Calculated properties

1. complexation equilibrium [GaF(H<sub>2</sub>O)<sub>5</sub>]²⁺ + F⁻ ⇌ [GaF<sub>2</sub>(H<sub>2</sub>O)<sub>4</sub>]⁺ + H<sub>2</sub>O in water: ωB97M-V/SMD//B3LYP-D4 with 12 explicit outer waters plus a DLPNO-CCSD(T) correction found without them (remark: the same calculation in ωB97M-V/SMD missed its lab check; the method's mean absolute error on like measurements is 2.3 log units) log10 of the binding constant at 25 °C 3.6
2. CH<sub>3</sub>NH* on the Ni-terminated δ-Ni<sub>2</sub>Si(100) surface (axes b < a < c): optB88-vdW//rev-vdW-DF2 (remark: the same calculation in rev-vdW-DF2 missed its lab check) formation energy (against CH4(g), NH3(g) and H2(g)) 0.03 eV
3. reaction Al(CH3)2* + CuI* → Al(CH3)2I* + Cu* on Cu(111): rev-vdW-DF2 (remark: the saddle is only one stage's, and another may be higher; DFT didn't follow the whole path) Cu-I distance in the transition state (breaking bond) 3.54 Å, Al-I distance in the transition state (forming bond) 2.96 Å, magnitude of the transition state's imaginary frequency (rigid slab) 21 cm-1, net Bader charge on the adsorbate in the transition state 0.19 e, zero-point correction to the forward barrier 0.01 eV
4. reaction TaCp(CO)4* → Ta(cyclo[CCHCHCHCH])(CO)4* + H* on Al-terminated Al3Ta(110): RPBE//rev-vdW-DF2 (remark: the reactant is unbound in this method, so this means little) activation barrier from the adsorbed reactant 1.00 eV
5. orthorhombic Pd2 Zn1 (space group No. 62): r2SCAN+rVV10//rev-vdW-DF2 (remark: not checked against measurements; counts from a falsely ferromagnetic state of an element) harmonic enthalpy of formation at 298 K -0.478 eV/atom
6. Na single atom on pristine GaSe monolayer, free-standing: RPBE on r2SCAN+rVV10 geometries (remark: the same calculation in r2SCAN+rVV10 missed its lab check; may not be converged) binding energy (at its deepest site, against the free atom, positive if bound) 0.50 eV, energy relative to the free atom (at the transition state for passing through) 1.21 eV
7. short-circuited VN/o-Hf<sub>0.5</sub>Zr<sub>0.5</sub>O<sub>2</sub>/VN heterostructure (polar Pca2_1 phase, V-terminated electrodes, all layers (111)-oriented), NaCl-type VN strained onto a cation-ordered film of 6 cation planes, sharp-interface monodomain model, polarization relative to the cubic CaF₂-type structure: RPBE on r2SCAN+rVV10 geometries (remark: the same calculation in HSE06 missed its lab check; the electrode is strained by up to 6.9%; an electrode reconstructed) electron barrier (interface that the polarization points away from) 0.96 eV, electron barrier (interface that the polarization points toward) 0.87 eV, hole barrier (interface that the polarization points away from) 3.20 eV, hole barrier (interface that the polarization points toward) 3.29 eV
8. wurtzite Al<sub>0.67</sub>Sc<sub>0.33</sub>N with Ca on 12.5% of the cation sites and compensating vacancies on 4.17% of the N sites, single-domain, fully relaxed Al<sub>26</sub>Sc<sub>16</sub>Ca<sub>6</sub>N<sub>46</sub> supercell, one special quasi-random structure: r2SCAN meta-GGA (remark: not checked against measurements; linear only in small strains) piezoelectric constant e33 2.90 C/m², piezoelectric constant e31 -0.64 C/m², piezoelectric constant e15 -0.26 C/m², piezoelectric constant e31,f of a clamped film -2.82 C/m²